| Formula | Symmetry | Method | Bulk modulus [GPa] |
|---|---|---|---|
| Pd5Ta | Cmmm, no. 65 | r2SCAN | 201 |
| InRhHf4 | P4/mmm, no. 123 | r2SCAN | 127 |
| Y2S3O12 | C2/c, no. 15 | r2SCAN | 70 |
| Cu3IrSc4 | R-3m, no. 166 | r2SCAN | 112 |
| BaKPS4 | Pnma, no. 62 | r2SCAN+rVV10 | 21 |
| AgCoTe4 | C2/m | r2SCAN+rVV10 | 49 |
| Ga3AgLa3 | C2/m, no. 12 | r2SCAN | 54 |
| BiPtY4 | P21/m, no. 11 | r2SCAN | 58 |
| AlMo2Si | P4mm, no. 99 | r2SCAN | 207 |
| AlPd6Fe2 | Fmmm, no. 69 | r2SCAN | 171 |
| RbBiS2 | R-3m | r2SCAN+rVV10 | 44 |
| Sn2Au2Ba3 | C2/m, no. 12 | r2SCAN | 35 |
| PdBa2TeO6 | C2/m, no. 12 | r2SCAN | 103 |
| CuSr2F8 | P-1, no. 2 | r2SCAN | 36 |
| K2Mg[B6O7(OH)6]2·4H2O | P-1 | r2SCAN | 25 |
| ordered YTe0.2Se0.8 | C2/m, no. 12 | r2SCAN+rVV10 | 82 |